First-principles data

The (110) surface of TiMoSn (I4/mmm) (4.4 Å thick film) was studied in SCAN+rVV10, where its calculated E_gap equals 0.00 eV.